Calculated properties

compound, symmetry, case, theory, remark, result
ferroelectric orthorhombic hafnium dioxide, -, "defect pair of a Si-on-Hf substitution and a Ti-on-Hf substitution, lowest-energy structure taken separately for each charge", HSE06 hybrid DFT, not checked against measurements, "hydrostatic strain-induced shift in formation energy for charge state q = 0 at ΔV/V = -1.5% -121 meV; hydrostatic strain-induced shift in formation energy for charge state q = 0 at ΔV/V = +1.5% 88 meV; strain-induced shift in formation energy under -2% in-plane biaxial strain on (001), charge state q = 0 -135 meV; strain-induced shift in formation energy under +2% in-plane biaxial strain on (001), charge state q = 0 -171 meV; formation energy change ΔE_form of the defect in charge state 0 (uniaxial stress ∥ [100], -1% strain) 96 meV; formation energy change ΔE_form of the defect in charge state 0 (uniaxial stress ∥ [100], +1% strain) -126 meV"
rutile tin(IV) oxide, -, "defect pair of a Ta-on-Sn substitution and a Zn-on-Sn substitution, lowest-energy structure taken separately for each charge", HSE06 hybrid DFT, the supercell may bias an open shell's anisotropy; not checked against measurements, "change in charged-state formation energy at E_F = VBM, q = +1, hydrostatic ΔV/V = -1.5% 16 meV; change in charged-state formation energy at E_F = VBM, q = +1, hydrostatic ΔV/V = +1.5% -26 meV; ΔE_form (-2% biaxial strain, (001) plane, q = +1, E_F at VBM) 28 meV; ΔE_form (+2% biaxial strain, (001) plane, q = +1, E_F at VBM) -74 meV; E_form(ε = -1%) − E_form(ε = 0), uniaxial σ ∥ [100], q = +1, E_F = E_V, lowest-energy orientation -4 meV; E_form(ε = +1%) − E_form(ε = 0), uniaxial σ ∥ [100], q = +1, E_F = E_V, lowest-energy orientation -14 meV"
wurtzite gallium mononitride, P6_3mc, "defect pair of a Si-on-Ga substitution and a missing Ga atom, lowest-energy structure taken separately for each charge", HSE06 hybrid DFT, not checked against measurements, "change in charged-state formation energy at E_F = VBM, q = -1, hydrostatic ΔV/V = -1.5% -58 meV; change in charged-state formation energy at E_F = VBM, q = -1, hydrostatic ΔV/V = +1.5% 40 meV; ΔE_form (-2% biaxial strain, (001) plane, q = -1, E_F at VBM) -208 meV; ΔE_form (+2% biaxial strain, (001) plane, q = -1, E_F at VBM) -87 meV; E_form(ε = -1%) − E_form(ε = 0), uniaxial σ ∥ [100], q = -1, E_F = E_V, lowest-energy orientation -93 meV; E_form(ε = +1%) − E_form(ε = 0), uniaxial σ ∥ [100], q = -1, E_F = E_V, lowest-energy orientation -46 meV"
zinc-blende carborundum, -, "Ag-on-Si substitution, lowest-energy structure taken separately for each charge", HSE06 hybrid DFT, the spin is unsure; not checked against measurements, "change in charged-state formation energy at E_F = VBM, q = -1, hydrostatic ΔV/V = -1.5% 200 meV; change in charged-state formation energy at E_F = VBM, q = -1, hydrostatic ΔV/V = +1.5% -197 meV; change in defect formation energy at -2% biaxial strain in the (001) plane, most favorable orientation, charge state -1, Fermi level at the VBM 127 meV; change in defect formation energy at +2% biaxial strain in the (001) plane, most favorable orientation, charge state -1, Fermi level at the VBM -584 meV; E_form(ε = -1%) − E_form(ε = 0), uniaxial σ ∥ [110], q = -1, E_F = E_V, lowest-energy orientation -8 meV; E_form(ε = +1%) − E_form(ε = 0), uniaxial σ ∥ [110], q = -1, E_F = E_V, lowest-energy orientation -188 meV"
wurtzite aluminium nitride, -, "defect pair of a Hf-on-Al substitution and a Zn-on-Al substitution, lowest-energy structure taken separately for each charge", HSE06 hybrid DFT, not checked against measurements, "change in charged-state formation energy at E_F = VBM, q = +1, hydrostatic ΔV/V = -1.5% 238 meV; change in charged-state formation energy at E_F = VBM, q = +1, hydrostatic ΔV/V = +1.5% -233 meV; ΔE_form (-2% biaxial strain, (001) plane, q = +1, E_F at VBM) 494 meV; ΔE_form (+2% biaxial strain, (001) plane, q = +1, E_F at VBM) -490 meV; E_form(ε = -1%) − E_form(ε = 0), uniaxial σ ∥ [100], q = +1, E_F = E_V, lowest-energy orientation 81 meV; E_form(ε = +1%) − E_form(ε = 0), uniaxial σ ∥ [100], q = +1, E_F = E_V, lowest-energy orientation -88 meV"
cubic yttrium(III) oxide, -, "defect pair of a Ca-on-Y substitution and a Ge-on-Y substitution, lowest-energy structure taken separately for each charge", HSE06 hybrid DFT, not checked against measurements, "hydrostatic strain-induced shift in formation energy for charge state q = 0 at ΔV/V = -1.5% -108 meV; hydrostatic strain-induced shift in formation energy for charge state q = 0 at ΔV/V = +1.5% 91 meV; ΔE_f at -2% biaxial strain in the (001) plane, lowest-energy defect orientation, q = 0 -239 meV; ΔE_f at +2% biaxial strain in the (001) plane, lowest-energy defect orientation, q = 0 0 meV; change in defect formation energy at -1% strain under uniaxial stress along [110] for charge state 0, most favorable orientation -45 meV; change in defect formation energy at +1% strain under uniaxial stress along [110] for charge state 0, most favorable orientation -16 meV"
diamond-cubic germanium, Fd-3m, "defect pair of substitutional Ga and a single vacancy, lowest-energy structure taken separately for each charge", HSE06 hybrid DFT, -, "hydrostatic strain-induced shift in formation energy for charge state q = 0 at ΔV/V = -1.5% -89 meV; hydrostatic strain-induced shift in formation energy for charge state q = 0 at ΔV/V = +1.5% 64 meV; ΔE_f at -2% biaxial strain in the (001) plane, lowest-energy defect orientation, q = 0 -338 meV; ΔE_f at +2% biaxial strain in the (001) plane, lowest-energy defect orientation, q = 0 1 meV; change in defect formation energy at -1% strain under uniaxial stress along [110] for charge state 0, most favorable orientation -105 meV; change in defect formation energy at +1% strain under uniaxial stress along [110] for charge state 0, most favorable orientation -9 meV"